Computed values

[LAK on r²SCAN geometries] amorphous-phase InGaZnO₄, Ga atom (neighbours O at 1.82, 1.88 and 1.90 Å; nearest metal Zn at 2.80 Å; 3.0 Å from the defect) with the most spin in its sphere at an O vacancy holding one H (charge 0; as H on metal; the missing O was bonded to 2 Ga and 1 Zn; nearest metals Ga at 1.9 Å, Zn at 2.5 Å, Ga at 2.9 Å, Ga at 3.0 Å and In at 3.6 Å) (remark: not checked against measurements; a learned potential made the glass; the isotropic part lacks core polarization; this form is never the stable one in HSE06): isotropic hyperfine parameter for ⁶⁹Ga = 2261 MHz, principal hyperfine parameter A_ii(⁶⁹Ga), smallest by absolute value = 2180 MHz, intermediate-magnitude principal value of the ⁶⁹Ga hyperfine tensor = 2183 MHz, principal ⁶⁹Ga HFCC (largest in magnitude) = 2421 MHz
[r²SCAN ΔSCF on r²SCAN+rVV10 geometries] Al(111) (clean surface), C atom (bonded to 2 H, O and C) of intact adsorbed EtOH, surface concentration Γ = 0.91 nm⁻² (remark: not checked against measurements): initial-state part of the C 1s shift (relative to C bonded to 2 H, O and C in gaseous EtOH, after adding the adsorbate-free surface's work function) = 1.63 eV
[r2SCAN] amorphous 2:1:1 indium-gallium-zinc oxide, O atom (bonded to 3 In and 1 Zn; 2.94 Å from the defect) at interstitial H (charge +1; as a hydroxyl; nearest metals In at 2.6 Å, Ga at 2.6 Å, In at 2.7 Å, Ga at 2.8 Å and In at 2.8 Å) (remark: not checked against measurements; a learned potential made the glass; without the cell's charged background, about 0.2 eV higher per unit of positive charge; with the core hole its sign may differ): initial-state O 1s binding energy relative to the average for oxygen in the defect-free film = -0.06 eV, ΔE_B(O 1s, initial state) with respect to the same site in the defect-free cell = 0.13 eV
[r²SCAN+rVV10] P42/nmc-phase Hf₀.₅Zr₀.₅O₂ whose cation sites are 12.5% In and whose O sites are 3.12% vacant, the vacancies compensating the dopant, fully relaxed Hf₁₄Zr₁₄In₄O₆₂ supercell, one special quasi-random structure: In effective coordination number = 6.1, mean bond length around In = 2.189 Å, Hf effective coordination number = 6.6, mean bond length around Hf = 2.139 Å, Zr effective coordination number = 6.7, mean bond length around Zr = 2.152 Å